{"formula": "Cu", "sg": "Fm-3m", "case": "cleavage fracture on a (100) plane decorated with Ag_Cu substitutional defects, silver sheet concentration 3.92/nm², equivalent to 1 in every 4 primitive planar cells, neutral supercell, split at an interlayer distance of 1.79 Å", "xc": "r2SCAN", "cleavage stress σ at an opening of 2.2 Å (unrelaxed) [GPa]": 4.30}